r²SCAN+rVV10 gives rhombohedral Sb2ScAlO6 (No. 160) a formation energy of -2.50 eV/atom.